Calculated properties

We ran r2SCAN on a Si dangling bond (backed by three Si, a centre of the Pb family) near the interface of SiO₂/Si(111) (model 2) (1.1 Å into Si from interface 2, EF = E_VBM(Si), H₂ molecule reference) (remark: one site in one model; not checked against measurements) and found that its formation energy from the H-passivated site (charge +1) is 1.23 eV, its formation energy from the H-passivated site (charge 0) is 1.12 eV and its formation energy from the H-passivated site (charge -1) is 1.86 eV.